Simulation summary

Within LAK on r2SCAN geometries, a Ga atom (bonded to 4 O and 1 H; to 4 O without the defect; 1.71 Å from the defect) at interstitial H (charge -1; as H on metal; nearest metals Ga at 1.6 Å, Ga at 1.7 Å, Ga at 2.8 Å, Ga at 3.0 Å and Ga at 3.1 Å) in a-Ga-Zn-O (cation ratio Ga:Zn = 5:1) (remark: such values missed their lab check; a learned potential made the glass; usually not the lowest form at this charge) is found to have a NQCC C_Q for Ga-71 of 17.8 MHz. Within DFT (r2SCAN), the bound P–vacancy pair, with the vacancy on the Mo site, in molybdenum disilicide in I4/mmm, No. 139 (remark: not checked against measurements) is found to have a log10 of the vacancy concentration per host atom required to trap 50% of the P at 100 °C of -52.8, a log10 of the vacancy concentration per host atom required to trap 50% of the P at 400 °C of -29.6 and a log10 of the vacancy concentration per host atom required to trap 50% of the P at 800 °C of -18.9. the aqueous conversion of [MoO2(C6H4O2)2]²⁻ (distorted octahedral, singlet, ligand bound by 4 phenolic O) to [MoO2(C6H4O2)(C6H5O2)(OH)]²⁻ (octahedral, singlet, ligand bound by 3 phenolic O, protonated at phenolic O) (balanced by liquid water; ligand, in any protonation state: catecholate) was studied in PBE0-D3(BJ)/SMD//B3LYP-D4 with no outer waters (remark: not checked against measurements), where its standard Gibbs energy change at 25 °C equals 34.8 kJ mol⁻¹. Substitutional Os on the Ga site in alpha-gallium nitride (charge state +1) was studied in DFT (r2SCAN) (remark: such values missed their lab check, which had only other elements), where its initial-state E_B(defective) − E_B(pristine) for Ga 2p, averaged over 3 atoms 3.1 Å from the defect center equals 0.46 eV, its initial-state E_B(defective) − E_B(pristine) for Ga 2p, averaged over 6 atoms 3.2 Å from the defect center equals 0.47 eV and its initial-state ΔBE(Ga 2p) vs. defect-free crystal (single atom at r = 3.3 Å from defect center) equals 0.41 eV. Substitutional Rh on the Hf site in HZO in Pc, No. 7 (overall spin moment 1 μB when the defect charge is -4, 0 μB when it is -5, metastable arrangement when it is -5) was studied in HISS (remark: it has rearranged away from the named sites; one charge is never the lowest (negative U); this method missed its lab check), where its (−5/−4) thermodynamic transition level above the valence band edge equals 6.02 eV and its (−5/−4) thermodynamic transition level below the conduction band edge equals 0.47 eV. the dissociation RhCl(CO)* → RhCl* + CO* on the Si-terminated RhSi(011) surface (MnP structure, axis setting b < a < c) precovered with 15.2 Si atoms per nm² (periodic surface cell of 1.58 square nanometres) was studied in harmonic transition-state theory on rev-vdW-DF2 (remark: this method missed its lab check on clean surfaces' barriers; an adsorbed state may be short-lived; the barrier may be too high, as the path starts above the reactants' lowest state), where its lg(k_fwd/s⁻¹) at 200 °C equals 2.1, its lg(k_fwd/s⁻¹) at 300 °C equals 4.0 and its lg(k_fwd/s⁻¹) at 400 °C equals 5.4. A surface O atom (bonded to H and 2 Al, and to La of the adsorbate; donating 2 H bonds to O; 0.1 Å above the adsorbate-free surface's top heavy atom) beside intact adsorbed LaCp3 on α-Al₂O₃ (0001) (hydroxylated, bridging OH: 15.3 nm⁻²) (surface coverage 0.73 nm⁻²) was studied in r2SCAN+rVV10, where its bonded O–H distance equals 0.98 angstrom, its d_min(O–Al) equals 1.86 angstrom, its longest O–Al bond length equals 2.05 angstrom, its surface–adsorbate O–La bond length equals 3.05 angstrom and its shortest donated H···O hydrogen-bond length equals 2.10 angstrom. A Zn atom (bonded to 4 O and 1 H; to 4 O without the defect; 1.93 Å from the defect) at an O vacancy holding one H (charge -1; as H on metal; the missing O was bonded to 1 In, 1 Ga and 1 Zn; nearest metals Ga at 1.8 Å, Zn at 1.9 Å, Zn at 2.5 Å, In at 2.7 Å and Ga at 3.6 Å) in amorphous In-Ga-Zn oxide (In:Ga:Zn = 2:1:2) was studied in DFT (r2SCAN) (remark: such values missed their lab check; a learned potential made the glass; it may ionize in a larger cell; metals trap two of the electrons, and in HSE06 such forms are almost never as stable as charge +1), where its ⁶⁷Zn quadrupole coupling constant (C_Q) equals 17.1 MHz and its electric field gradient asymmetry parameter equals 0.71. a regular Si-O bond near the interface of SiO₂ on the polar faces of 4H-SiC (model 4) (1.4 Å into the amorphous SiO2 from interface 1, the Si face, (0001), of 4H-SiC against SiO2, total charge 0, reaction: Si-O + H2O → Si-OH + H-O) was studied in HISS (remark: one path at one site in one model; not checked against measurements), where its barrier for the forward reaction equals 1.61 eV, its backward barrier equals 0.74 eV and its total-energy change from initial to final state equals 0.87 eV. An In atom (bonded to 5 O at 2.08 to 2.24 Å) in amorphous In-Ga-Zn-O (In:Ga:Zn = 10:1:1) (undefected host, quenched structure no. 5) was studied in HSE06 on r2SCAN geometries (remark: such values missed their lab check, which had only other elements; a learned potential made the glass), where its indium-115 quadrupolar coupling C_Q equals 212 MHz. Substitutional Mn on the Al site in rhombohedral lanthanum aluminate in R3̄c, No. 167 (overall spin moment 3 μB when the defect charge is +1, 4 μB when it is 0) was studied in HISS (remark: a lower electronic state was found; such values missed their lab check), where its reorganisation energy λ for q = +1, starting at the q = 0 equilibrium geometry equals 1.43 eV, its S_HR in charge state +1, from the geometry of charge state 0 equals 32, its effective phonon energy at charge +1, +1/0 configuration coordinate equals 40 meV, its reorganisation energy λ for q = 0, starting at the q = +1 equilibrium geometry equals 1.55 eV, its S_HR in charge state 0, from the geometry of charge state +1 equals 36 and its effective phonon energy at charge 0, +1/0 configuration coordinate equals 39 meV. The band of the torsion of OH bonded to Hf (one mode per cell) at the reacting site before the step O-H* + HfCl4 → O-HfCl3* + HCl on a-HfO₂ with 6.7 surface OH sites per nm² (slab model with a cell area of 1.2 nm²) was studied in rev-vdW-DF2 (remark: such values missed their lab check in r2SCAN+rVV10; one small patch, and a learned potential made the glass), where its harmonic frequency equals 670 cm-1.